Calculated properties

Task: estimate the rev-vdW-DF2//r2SCAN+rVV10 result for β-Si3N4(0001) with 6.0 NH2 and 6.0 NH per nm² and atomic H adsorbed (surface coverage 0.67 /nm²) (remark: not checked against measurements; a self-trapped state could be lower).
Answer: E_ads (negative for stable adsorption) -0.49 eV and E_ads (vs. ½ H2) 1.94 eV